Calculated properties

## amorphous HfO2 with 6.7 OH per nm², reaction O-H* + HfCp(NMe2)3 → O-Hf(C5H5)(NMe2)2* + HNMe2 (HfCp(NMe2)3 = (cyclopentadienyl)tris(dimethylamido)hafnium) at a full inhibitor layer of octylphosphonic acid (bound by OctPO3H2 + OH* → PC8H17O3* + H* + H2O; 5.0 per nm²), 1.19 nm² cell, gas at 10 Pa
transition-state theory on HSE06-D3(BJ)//r2SCAN+rVV10 results
remark: not checked against measurements; a structure isn't fully relaxed; from a constrained structure, not a true saddle; one patch of a glass that a learned potential made; the reference layer relaxed to a lower form; with estimated vibrations
log10 of the rate constant of the reaction from the adsorbed state in s⁻¹ (250 °C): -165.8

## bare W(110) surface, reaction Mo(CO)6 → Mo(CO)5* + CO* at a full inhibitor layer of 1-octanethiol (bound by OctSH → C8H17S* + ½ H2; 6.1 per nm²), surface cell area 1.48 nm², p = 10 Pa
transition-state theory on rev-vdW-DF2//r2SCAN+rVV10 results
remark: not checked against measurements; from a constrained structure, not a true saddle; the inhibitors move aside, over an unknown barrier; the top may be a constrained point on the way into the layer; with estimated vibrations
log10 of the rate constant of the reaction from the adsorbed state in s⁻¹ (250 °C): -41.4